Simulation summary

ScInN2 (space group #166) (-1.5% axial strain in the [0001] direction) was studied in PET-MAD-S 1.6 (machine-learned potential), where its energy relative to the unstrained cell equals 2.886 meV/atom and its uniaxial stress, positive in tension equals -5.246 GPa.

WPb2 (space group #180) ((0001) biaxial strain, ε = -2%) was studied in PET-MAD-S 1.6 (machine-learned potential), where its energy relative to the unstrained cell equals 9.987 meV/atom and its mean in-plane stress, positive in tension equals -3.801 GPa.